formula  space group  method  result
rhombohedral ZnHgSSe  R3m, no. 160  DFT (r2SCAN)  mean atomic volume 24.3 A^3/atom
rhombohedral PtTa3Hf2  R-3m, no. 166  MS-B86bl  formation enthalpy -0.39 eV/atom